HSE06 hybrid DFT predicts that HfV2Rh9 (space group P-3m1) (+1.6% biaxial strain in the (0001) plane) has a density of states N(E) averaged over approximately E<sub>F</sub> ± 0.4 eV of 0.449 states/eV per atom, a strain energy of 12.34 meV atom⁻¹ and an average in-plane normal stress (+ tensile, − compressive) of 8.709 GPa.
optB88-vdW predicts that TaNbCo<sub>4</sub>Al<sub>6</sub> (space group I4/mmm) (-1% biaxial strain in the (100) plane) has a density of states N(E) averaged over approximately E<sub>F</sub> ± 0.4 eV of 0.513 states/eV per atom.
HSE06 hybrid DFT predicts that KS<sub>8</sub> (space group I-4m2) has a density of states N(E) averaged over approximately E<sub>F</sub> ± 0.4 eV of 0.360 states/eV per atom.
GGA-PBEsol gives TiZr<sub>2</sub>N<sub>3</sub> (space group P6<sub>3</sub>/mmc) a density of states N(E) averaged over approximately E<sub>F</sub> ± 0.4 eV of 0.478 states/eV per atom.
v2-sregTM gives VZn<sub>2</sub>Al (space group C2/m) a density of states N(E) averaged over approximately E<sub>F</sub> ± 0.4 eV of 0.368 states/eV per atom.
HSEsol predicts that ZrSc<sub>2</sub>Al<sub>9</sub> (space group P-3m1) has a density of states N(E) averaged over approximately E<sub>F</sub> ± 0.4 eV of 0.271 states/eV per atom.
HSE06 hybrid DFT predicts that MgNi2AuN (space group No. 123) has a density of states N(E) averaged over approximately E<sub>F</sub> ± 0.4 eV of 0.349 states/eV per atom.
HISS gives Ca2ZnNiRu (space group Cm) a density of states N(E) averaged over approximately E<sub>F</sub> ± 0.4 eV of 0.374 states/eV per atom, a spin polarization near the Fermi level of -6.25 % and a largest on-site spin moment of 1.010 μ_B.
rSCAN gives ordered Fe3Al0.5Ga0.5Si2 (space group I4/mmm, tetragonal) a density of states N(E) averaged over approximately E<sub>F</sub> ± 0.4 eV of 0.577 states/eV per atom.
r2SCAN meta-GGA gives Sn<sub>5</sub>Si<sub>7</sub> (space group Cm) (at 3 GPa) a density of states N(E) averaged over approximately E<sub>F</sub> ± 0.4 eV of 0.093 states/eV per atom.
HSE06 hybrid DFT predicts that La<sub>6</sub>InAgZn<sub>4</sub> (space group I4/mmm) (-2.4% uniaxial strain along [001]) has a density of states N(E) averaged over approximately E<sub>F</sub> ± 0.4 eV of 0.805 states/eV per atom.
r2SCAN meta-GGA gives MnGa<sub>12</sub> (space group Im-3) a density of states N(E) averaged over approximately E<sub>F</sub> ± 0.4 eV of 0.378 states/eV per atom, a spin polarization near the Fermi level of -10.31 % and a largest on-site spin moment of 3.452 μ_B.